DFT results

With Boltzmann equation in r2SCAN+U, we obtain for CaCuV2O7 (P21/c) (temperature: 300) a mean relative phonon linewidth at room temperature (BTE, r2SCAN+U) of 3.45 % and a coherence fraction κ_C/κ_L at room temperature (r2SCAN+U, BTE) of 30.16 %.